Computed values

Formula; Symmetry; System; Method; Remark; Isotropic component of the germanium-73 hyperfine tensor [MHz]; ⁷³Ge axial hyperfine parameter b (defined by A∥ = a + 2b) [MHz]
Ge; -; substitutional Co atom, at the measured lattice, charge -2, spin 3/2, about Td symmetry, nucleus: Ge with 4 Ge at 2.44 to 2.46 Å, 3.97 Å from the atom with the most spin, mean of 12 alike; DD-PBE0 on HSE06 geometries; the isotropic part lacks core polarization; -4.92; -0.29
zinc-blende SiGe; F-43m; Hg incorporated on the Si sublattice, an ordered alloy, charge -1, spin 1/2, about Cs symmetry, nucleus: Ge with 3 Si at 2.36 to 2.39 Å and 1 Hg at 2.51 Å, 4.1 Å from the atom with the most spin, mean of 2 alike; PBEsol on HSE06 geometries; "sensitive to the k-mesh; the isotropic part lacks core polarization"; -2.46; -1.88
cubic Y2O3; Ia-3; Ge on Y's site next to Zr on Y's site, charge +1, spin 1/2, on the Y site with 6 O at a mean 2.28 Å and the Y site with 6 O at a mean 2.28 Å, about C1 symmetry, nucleus: Ge with 3 O at 1.84 to 1.90 Å, part of the defect and with the most spin; HSE06; "this charge is never the stable one; the isotropic part lacks core polarization"; -852; -16.1
tetragonal GeO2; -; As incorporated on the Ge sublattice, charge 0, spin 1/2, about D2h symmetry, nucleus: Ge with 6 O at 1.86 to 1.91 Å, 3.45 Å from the atom with the most spin, mean of 4 alike; PBEsol on HSE06 geometries; "this charge is never the stable one; the isotropic part lacks core polarization"; -25.4; -0.20
diamond cubic Si; Fd-3m; Ge on Si's site next to S on Si's site, charge +1, spin 1/2, about C3v symmetry, nucleus: Ge with 3 Si at 2.36 Å, part of the defect and with the most spin; HSE06; the isotropic part lacks core polarization; -51.3; -18.4
α-quartz SiO2; P3221; Ge on Si's site next to interstitial Cu, charge 0, spin 1/2, about C1 symmetry, nucleus: Ge with 4 O at 1.76 to 2.09 Å and 1 Cu at 2.33 Å, part of the defect, 2.33 Å from the atom with the most spin; r²SCAN on HSE06 geometries; "this charge is never the stable one; the isotropic part lacks core polarization"; -403; -9.31
AlN; -; defect pair of Ge incorporated on the Al sublattice and a H interstitial defect, charge -1, spin 1/2, about Cs symmetry, nucleus: Ge with 1 H at 1.66 Å and 3 N at 2.01 to 2.10 Å, part of the defect and with the most spin; HSE06; "this charge is never the stable one; the isotropic part lacks core polarization"; -973; -4.86